Calculated properties

[r²SCAN on r²SCAN+rVV10 geometries] clean (110) surface of In₀.₅Ga₀.₅As, surface As atom (bonded to 2 Ga and In, and to Si of the adsorbate; 0.5 Å below the adsorbate-free surface's top heavy atom) beside reacted SiH2Cl2 (split into ClH2Si (on As) and Cl (on Ga)), surface concentration Γ = 0.69 nm⁻² (remark: the alloy is an ordered stand-in; other products may be lower): Bader atomic charge q(As) in the electronic ground state = -0.90 e, final-state partial charge on As from Bader analysis, including the charge of the core hole = -0.97 e